Computed values

1. Si(111) with every top Si atom bearing a single H, etch step (*Si)SiH2(OH) → *Si(OH) + SiH2(g) (SiH2 leaving), 1.15 nm² surface cell: r²SCAN+rVV10 (remark: the saddle covers only part of the step) Si-O separation at the saddle point (bond formed in the reaction) 1.83 Å, Si-O separation at the saddle point (bond broken in the reaction) 1.83 Å, Si-Si interatomic distance at the saddle point, a bond the reaction breaks 2.55 Å, lower bound on the magnitude of the transition-state imaginary frequency 47 cm-1
2. noncrystalline SiO2 surface with 4.1 OH per 100 Å², etch step (*O)Si(OH)3 + HCOOH(g) → *OH + Si(OCHO)(OH)3(g) (HCOOH breaking the last Si-O back bond; once the site has reacted with 2 H2O), reaction site: Si, initial bonds to O: 1.61, 1.61, 1.63 and 1.65 Å, bond broken: 1.63 Å, cell area: 1.45 nm²: r²SCAN+rVV10 (remark: one patch of a glass that a learned potential made; one site of one small amorphous model; the surface is metastable, as it has a lower form) Si-O distance at the transition state (a bond that the reaction forms) 1.87 Å, O-H distance at the transition state (a bond that the reaction forms) 1.24 Å, scissile O–H bond length in the transition structure 1.16 Å, scissile Si–O bond length in the transition structure 1.80 Å